{"formula": "CaIn2", "sg": "P63/mmc", "case": "(0001) surface plane", "xc": "r²SCAN+rVV10", "surface energy γ [J/m2]": 0.94}
{"formula": "Ag3Bi4O12", "sg": "Im-3", "case": "(321) surface", "xc": "r²SCAN+rVV10", "surface energy γ [J/m2]": 1.04}
{"formula": "BaIn4Se7", "sg": "Pmn21", "case": "(3 0 1) surface plane", "xc": "r²SCAN+rVV10", "surface energy γ [J/m2]": 0.55}
{"formula": "SrMo5O8", "sg": "P21/c", "case": "(0 1 1) surface plane", "xc": "r²SCAN", "surface energy γ [J/m2]": 1.11}
{"formula": "B11 TiAu", "sg": "P4/nmm", "case": "(111) surface", "xc": "r²SCAN", "surface energy γ [J/m2]": 1.73}
{"formula": "double perovskite barium nickel tungstate", "case": "(1 1 1) surface plane", "xc": "r²SCAN", "surface energy γ [J/m2]": 1.02}
{"formula": "Ca4Cd3Pb", "sg": "I4/mmm", "case": "(1 0 1) surface plane", "xc": "r²SCAN", "surface energy γ [J/m2]": 0.73}
{"formula": "MgIn2S4", "sg": "P4122", "case": "(001) surface", "xc": "r²SCAN", "surface energy γ [J/m2]": 0.56}
{"formula": "BaInSb", "sg": "Pnma", "case": "(1 0 1) surface plane", "xc": "r²SCAN+rVV10", "surface energy γ [J/m2]": 0.65}
{"formula": "strontium orthoplumbate", "sg": "Pbam", "case": "(1 0 1) surface plane", "xc": "r²SCAN", "surface energy γ [J/m2]": 0.84}
{"formula": "SnPN3", "sg": "P21", "case": "(0 1 0) surface plane", "xc": "r²SCAN", "remark": "may be polar", "surface energy γ [J/m2]": 1.22}
{"formula": "CdBeS2", "sg": "Pna21", "case": "(210) surface", "xc": "PBEsol", "surface energy γ [J/m2]": 0.50}
{"formula": "BaNb5O8", "sg": "P4/m", "case": "(1 0 0) surface plane", "xc": "r²SCAN", "surface energy γ [J/m2]": 1.07}
{"formula": "HgSb2", "sg": "I4122", "case": "(2 1 1) surface plane", "xc": "r²SCAN+rVV10", "remark": "perhaps lowered by a distortion", "surface energy γ [J/m2]": 0.34}
{"formula": "MgSnAsP", "sg": "I212121", "case": "(0 1 2) surface plane", "xc": "r²SCAN", "surface energy γ [J/m2]": 0.75}
{"formula": "MnFeGa", "sg": "Pnma", "case": "(1 1 3) surface plane", "xc": "r²SCAN", "surface energy γ [J/m2]": 1.81}